formula; case; theory; remark; result
5-atom Rh cluster on TiN(111), with a full layer of O in the places of the next N, and H on one O in three; lowest-energy structure found, unreacted with the surface; RPBE; "the same calculation in r2SCAN+rVV10 missed its lab check; a larger cell may hold a lower, longer shape; rests on an intact structure that is metastable against reacting with the surface; the program warned about an electronic state; a cluster changed between flat and heaped in this method; its magnetic state differs between methods; an idealized termination; the flat form isn't level"; "binding energy per atom relative to isolated adatoms (positive = bound) 1.75 eV; adatom detachment energy (one atom, final state an isolated adatom) 3.29 eV; energy per atom relative to the bulk metal 2.14 eV; E_bind per atom, free-atom reference (positive = stable) 2.85 eV; E_3 + E_2 − E_N (adsorbed clusters, N the total number of atoms) 4.03 eV"
a 5-atom W cluster on Ru(0001); lowest form found, unreacted with the surface; r2SCAN+rVV10; this method missed its lab check; "binding energy per atom relative to isolated adatoms (positive = bound) 0.09 eV; adatom detachment energy (one atom, final state an isolated adatom) 0.49 eV; energy per atom relative to the bulk metal 1.42 eV; E_bind per atom, free-atom reference (positive = stable) 6.93 eV; E_3 + E_2 − E_N (adsorbed clusters, N the total number of atoms) 0.79 eV"
4-atom Bi cluster on Si(100)-(2×1):H with one H on each dimer atom; lowest-energy structure found, unreacted with the surface; HSE06+D3(BJ)//r2SCAN+rVV10; "the same calculation in r2SCAN+rVV10 missed its lab check; rests on an intact structure that is metastable against reacting with the surface"; binding energy per atom relative to isolated adatoms (positive = bound) 1.81 eV
In_3 on hydroxylated α-Al2O3(0001) (15.3 bridging OH nm⁻²); lowest-energy structure found, unreacted with the surface; rev-vdW-DF2; the same calculation in r2SCAN+rVV10 missed its lab check; "binding energy per atom relative to isolated adatoms (positive = bound) 0.49 eV; adatom detachment energy (one atom, final state an isolated adatom) 0.87 eV; E_bind per atom, free-atom reference (positive = stable) 1.37 eV"
3-atom Mo cluster on a free-standing MoS2 monolayer with 1/16 of the top-layer S atoms removed; lowest-energy structure found, unreacted with the surface; r2SCAN+rVV10; "this method missed its lab check; each separated part has a vacancy of its own; rests on an intact structure that is metastable against reacting with the surface; the flat form isn't level"; "binding energy per atom relative to isolated adatoms (positive = bound) -0.20 eV; adatom detachment energy (one atom, final state an isolated adatom) -0.50 eV"
a 6-atom Ru cluster on Cu(100); lowest form found, unreacted with the surface; RPBE; the same calculation in r2SCAN+rVV10 missed its lab check; "binding energy per atom relative to isolated adatoms (positive = bound) 1.38 eV; adatom detachment energy (one atom, final state an isolated adatom) 2.09 eV; energy per atom relative to the bulk metal 1.41 eV; E_bind per atom, free-atom reference (positive = stable) 4.57 eV; E_4 + E_2 − E_N (adsorbed clusters, N the total number of atoms) 1.77 eV; E_3 + E_3 − E_N (adsorbed clusters, N the total number of atoms) 3.15 eV"
Cu_5 on the (101) surface of α-cristobalite SiO2 bearing 4.9 F atoms per nm²; lowest-energy structure found, unreacted with the surface; GGA-PBEsol; the same calculation in r2SCAN+rVV10 missed its lab check; "binding energy per atom relative to isolated adatoms (positive = bound) 1.92 eV; adatom detachment energy (one atom, final state an isolated adatom) 2.38 eV; energy per atom relative to the bulk metal 2.07 eV; E_bind per atom, free-atom reference (positive = stable) 2.01 eV; E_3 + E_2 − E_N (adsorbed clusters, N the total number of atoms) 2.52 eV"